Simulation summary

Calculations on CuPt-ordered InGaSb2 [R3m] (+2% uniaxial strain along [11-20], other dimensions held) with r²SCAN (remark: doubtful: it includes the strain energy of another functional's geometry) yield an energy relative to the unstrained cell of 0.364 meV/atom.
Calculations on KLi₂BN₂ [I4/mmm] (+1% biaxial strain in the (110) plane) with LDA yield an energy relative to the unstrained cell of 0.927 meV/atom and a mean in-plane stress, positive in tension of 1.579 GPa.
Calculations on ordered Ba₀.₅Sr₀.₅TiO₃ [R3m] (-2.4% biaxial strain in the (0001) plane, other dimensions held) with GGA-PBE yield an energy relative to the unstrained cell of 16.80 meV/atom and a mean in-plane stress, positive in tension of -8.909 GPa.
Calculations on ordered Sn₀.₅Ge₀.₅Se₀.₈₇₅Te₀.₁₂₅ [Pm] (+2% uniaxial strain along [100]) with rVV10 yield an energy relative to the unstrained cell of 0.658 meV/atom and a uniaxial stress, positive in tension of 0.370 GPa.
Calculations on ordered Sn₁.₅Ge₁.₅N₄ [Pm] (+2.25% biaxial strain in the (100) plane) with SevenNet-l3i5+D3(BJ) (machine-learned potential) yield an energy relative to the unstrained cell of 6.502 meV/atom and a mean in-plane stress, positive in tension of 3.379 GPa.
With GFN1-xTB (tight binding), we obtain for ordered AlAs₀.₈Sb₀.₂ [I4̄m2] (+0.5% biaxial strain in the (001) plane) an energy relative to the unstrained cell of 0.251 meV/atom and a mean in-plane stress, positive in tension of 0.355 GPa.
With rigid-ion Morse (force field), we obtain for ordered Mg₀.₅Zn₀.₅O [Pm] (-2% biaxial strain in the (010) plane) an energy relative to the unstrained cell of 3.374 meV/atom and a mean in-plane stress, positive in tension of -2.091 GPa.
Calculations on HfSi₂N₄ [Pm] (-1% uniaxial strain along [010]) with GFN1-xTB (tight binding) yield an energy relative to the unstrained cell of 0.995 meV/atom and a uniaxial stress, positive in tension of -2.565 GPa.
With GFN1-xTB (tight binding), we obtain for ordered W₀.₇₅Mo₀.₂₅S₂ [P6̄m2] (+1% uniaxial strain along [1-100], other dimensions held) an energy relative to the unstrained cell of 1.000 meV/atom and a uniaxial stress, positive in tension of 1.848 GPa.
Calculations on Cu2O [Pn-3m] (+1.5% uniaxial strain along [111]) with rigid-ion Morse (force field) yield an energy relative to the unstrained cell of 0.487 meV/atom and a uniaxial stress, positive in tension of 0.789 GPa.
With SevenNet-0 (machine-learned potential), we obtain for InGa₅N₆ [Cm] (+1% biaxial strain in the (001) plane) an energy relative to the unstrained cell of 2.115 meV/atom and a mean in-plane stress, positive in tension of 2.708 GPa.
Calculations on Co₃Ni₄Cu₃ [P3m1] (-2% biaxial strain in the (0001) plane) with MACE-MPA-0 (machine-learned potential) yield an energy relative to the unstrained cell of 11.76 meV/atom and a mean in-plane stress, positive in tension of -8.904 GPa.
Calculations on ordered MoS₀.₅SeTe₀.₅ [Pm] (-1% uniaxial strain along [010]) with rev-vdW-DF2 yield an energy relative to the unstrained cell of 1.141 meV/atom and a uniaxial stress, positive in tension of -1.669 GPa.
With SevenNet-l3i5 (machine-learned potential), we obtain for PdNiAg₂ [Pmmm] (+1.6% biaxial strain in the (010) plane, other dimensions held) an energy relative to the unstrained cell of 6.585 meV/atom and a mean in-plane stress, positive in tension of 4.002 GPa.
Calculations on shandite (Ni₃Pb₂S₂) (+1.5% biaxial strain in the (0001) plane) with SCAN yield an energy relative to the unstrained cell of 2.497 meV/atom and a mean in-plane stress, positive in tension of 1.759 GPa.
Calculations on HfNbO₄ [P4̄m2] (+3.6% uniaxial strain along [001], other dimensions held) with PET-OMAD-S (machine-learned potential) yield an energy relative to the unstrained cell of 11.25 meV/atom and a uniaxial stress, positive in tension of 8.786 GPa.